Calculations on the SiO2 molecular sieve with AFI topology at 1 bar and 250 K (100% CF4) with our DFT code (PBE-D4) yield a heat of adsorption of 25.4 kJ mol⁻¹ and a barrier to diffusion through the crystal of 1.04 RT.

Calculations on CAN-type GaPO4 at 315 K and 8 bar (CF4 alone) with VASP (PBE-TS) yield a heat of adsorption of 42.7 kJ mol⁻¹ and a barrier to diffusion through the crystal of 0.201 RT.

With VASP (PBE-D3), we obtain for the CAN-structured AlPO4 molecular sieve under 2.5 bar at 350 K (100% SF6) a heat of adsorption of 48.0 kJ mol⁻¹ and a barrier to diffusion through the crystal of 1.13 RT.

With our DFT code (r2SCAN-D4), we obtain for the CAN-structured SiGeO4 molecular sieve under 6 bar at 342 K (100% Cl2) a heat of adsorption of 35.1 kJ mol⁻¹.